{"formula": "Fe3 Sn1", "sg": "P6_3/mmc", "case": "platinum-for-iron substitution, substituted fraction x = 1/18", "xc": "MS-PBEl", "near-Fermi-level density of states (DOS, window half-width ≈ 0.4 eV) [states/eV per atom]": 0.576, "spin polarization near the Fermi level [%]": -14.13, "total magnetization of the cell [Bohr magnetons]": 41.48, "max. atomic spin moment ms [Bohr magnetons]": 2.551}
{"formula": "La1 Lu1 Si8 Y6", "sg": "Cm", "xc": "DFT-PBEsol", "mean atomic volume [Å^3/atom]": 21.4}
{"formula": "Ba3 N2 O1 Zn1", "sg": "P4/mmm", "case": "silicon-for-nitrogen substitution, substituted fraction x = 1/8", "xc": "DFT-PBEsol", "remark": "doubtful: the moment doesn't fit the electron count, so bands are partly filled on this k-mesh", "total magnetization of the cell [Bohr magnetons]": 0.599, "max. atomic spin moment ms [Bohr magnetons]": 0.098}
{"formula": "La3 P2 S1", "sg": "P-3m1", "xc": "MACE-MPA-0 (machine-learned potential)", "E_form [eV/atom]": -1.84}
{"formula": "Na2Cu2CrTe4", "sg": "C2/m", "xc": "r²SCAN+rVV10", "near-Fermi-level density of states (DOS, window half-width ≈ 0.2 eV) [states/eV per atom]": 0.288, "spin polarization near the Fermi level [%]": 6.96, "max. atomic spin moment ms [Bohr magnetons]": 3.282}
{"formula": "laurionite-type SrHOI(010)", "case": "6.3 Å thick film", "xc": "MACE-MPA-0 (machine-learned potential)", "γ_surf [J/m²]": 0.48}
{"formula": "Co5 Cu1 Ti6", "sg": "Immm", "xc": "PBEsol+DMFT", "maximum long-time d-shell magnetic moment in the paramagnetic phase [Bohr magnetons]": 0.455, "largest instantaneous d-electron local moment [Bohr magnetons]": 1.637, "effective mass enhancement": 1.520}
{"formula": "Al1 As1 Ga5 P5", "sg": "P1", "case": "sulfur-for-phosphorus substitution (site 4 of 5), substituted fraction x = 1/10", "xc": "DFT-HSE06", "theoretical largest energy gap near the Fermi level [eV]": 0.438, "theoretical energy of the lowest unoccupied state relative to the highest occupied state [eV]": 0.000}
{"formula": "Co1 Fe2(10-10)", "sg": "P-3m1", "case": "10.3 Å thick film", "xc": "DFT-HSE06", "near-Fermi-level density of states (DOS, window half-width ≈ 0.2 eV) [states/eV per atom]": 0.256, "spin polarization near the Fermi level [%]": -10.64, "max. atomic spin moment ms [Bohr magnetons]": 3.313}
{"formula": "C4 Nb1 Ta1 Ti2", "sg": "Pmm2", "case": "phosphorus-for-carbon substitution (site 4 of 4), substituted fraction x = 1/16", "xc": "optB88-vdW", "near-Fermi-level density of states (DOS, window half-width ≈ 0.4 eV) [states/eV per atom]": 0.325}
{"formula": "IrNiCu2Al4", "sg": "Cmm2", "case": "neutral Ir-on-Cu antisite, 32-atom cell", "xc": "DFT-PBEsol", "near-Fermi-level density of states (DOS, window half-width ≈ 0.4 eV) [states/eV per atom]": 0.221}
{"formula": "Cs2GeBr6", "sg": "Fm-3m", "case": "neutral Ge vacancy, 36-atom cell, from the pure elements", "xc": "MACE-MPA-0 (machine-learned potential)", "E_form [eV]": 4.41}
{"formula": "Mg1 Pd1 Rh1 Sc1", "case": "(110) slab, ~11 Å thick, outermost Mg replaced by Cd", "xc": "v2-sregTM", "theoretical bandgap [eV]": 0.00}
{"formula": "C2 Ce1 Co1(010)", "sg": "Cc", "case": "13.0 Å thick film", "xc": "DFT-r2SCAN", "theoretical bandgap [eV]": 0.00}
{"formula": "HfZr4NbN6", "sg": "P3m1", "case": "H substituting for N (site 6 of 6), 1 in 18", "xc": "DFT-HSE06", "near-Fermi-level density of states (DOS, window half-width ≈ 0.4 eV) [states/eV per atom]": 0.243}
{"formula": "TaTi5Fe2", "sg": "P-4m2", "xc": "DFT-PBEsol", "mean atomic volume [Å^3/atom]": 14.5}